Computed values

| Compound | Symmetry | Method | Bare plasma frequency ω_pl [eV] | rms band velocity at the Fermi level [×10⁵ m/s] | Resistivity–mean free path product (ρλ) [×10⁻¹⁶ Ω m²] | Lowest Drude plasma frequency [eV] | Drude plasma energy (maximum over directions) [eV] | ρλ product along the best axis [×10⁻¹⁶ Ω m²] |
|---|---|---|---|---|---|---|---|---|
| cesium barium tin sulfide CsBa₂SnS₄ | Cmcm, no. 63 | r2SCAN+rVV10 | 2.20 | 11.0 | 112 | 0.03 | 3.81 | 37.2 |
| Ta4C2SbP | P-6m2 | r2SCAN | 4.78 | 5.52 | 12.9 | 4.76 | 4.80 | 12.6 |
| Pt-Au-Al compound Pt₂AuAl₄ | C2/m, no. 12 | r2SCAN | 6.40 | 9.38 | 11.9 | 3.77 | 8.10 | 8.06 |
| cobalt nickel copper nitride Co₂NiCuN | P4/mmm, no. 123 | r2SCAN | 3.17 | 2.50 | 15.2 | 2.98 | 3.52 | 13.0 |
| lanthanum platinum arsenide La₂PtAs | Cmcm, no. 63 | r2SCAN+rVV10 | 3.36 | 3.94 | 19.9 | 1.32 | 4.09 | 14.3 |
| Yb2Ni12P7 | P-6 | r2SCAN | 2.20 | 1.69 | 18.7 | 1.70 | 2.95 | 11.2 |
| Zr-Rh-Cu compound Zr₂RhCu | P2₁/m, no. 11 | r2SCAN | 2.98 | 3.30 | 19.9 | 2.81 | 3.16 | 17.6 |
| Sc2NiZn16 | R3m | r2SCAN | 3.45 | 4.19 | 19.0 | 3.25 | 3.82 | 15.7 |
| V-Mn-Al compound VMn₂Al₃ | P4mm, no. 99 | r2SCAN | 3.52 | 4.16 | 17.4 | 1.31 | 4.21 | 12.3 |
| AlSrGeF | P4/nmm, no. 129 | r2SCAN | 0.89 | 2.92 | 221 | 0.09 | 1.09 | 148 |
| CsCo2P2 | I4/mmm | r2SCAN | 3.15 | 4.67 | 24.2 | 1.01 | 3.79 | 16.7 |
| Sr2IrZn2 | C2/m | r2SCAN | 2.86 | 4.22 | 28.0 | 2.21 | 3.20 | 21.3 |